Simulation summary

We ran PET-OMAD-S (machine-learned potential) on Ru3PdAl4 (Im-3m) and found that its transverse sound velocity v$_t$ of the polycrystalline aggregate is 3.615 km/s and its Θ$_D$ (elastic) is 506.2 K.